Cu (copper) [Fm-3m, cubic], decohesion at a (111) layer of zinc atoms substituting for copper, 4.52 Zn per nm² or 1 per 4 primitive cells of the plane, neutral cell, cut between atomic planes 2.06 Å apart
functional: r2SCAN
remark: not checked against measurements
relaxed work of separation W_sep (both surfaces combined): 2.94 J m-2